Calculated properties

According to r2SCAN+rVV10 on rescaled r2SCAN geometries, I trapped at a vacancy of Co in CoSi [P213] (I next to 6 Co and 7 Si, one Si atom moved from its own site to a site of Co) (remark: not checked against measurements; the small cell strains the interstitial, raising its energy) has a ZPE-uncorrected E_bind(I_i–vacancy) with attraction taken as positive of 3.68 eV and a vacancy trap binding energy for the iodine interstitial (attraction positive, r2SCAN ZPVE included) of 3.68 eV.